DFT results

crystal, space group, functional, lowest optical phonon frequency at Γ (imaginary shown as negative) [cm-1]
K2Li2SnTe4, Fmm2, MACE-MPA-0+D3(BJ) (machine-learned potential), 46.10
Co2PdNi2, R-3m, PET-OMat-S (machine-learned potential), 71.04
CrCo5, Amm2, MACE-MPA-0 (machine-learned potential), 118.8
Ca3Ni2Sn4, C2/m, MACE-MPA-0 (machine-learned potential), 32.34
La3Rh2In3, P-62m, PBEsol, 60.21
BeHg2Te3, Cmc21, PBEsol, 23.62
CoPTe, Pmn21, PET-OMat-S (machine-learned potential), 119.1
CsRbO2Cl, Cm, PBEsol, 38.23